Computed values

monoclinic ordered In$_{0.5}$Al$_{0.5}$S (space group C2/c) | r2SCAN+rVV10 | net magnetic moment 0.00 μB/atom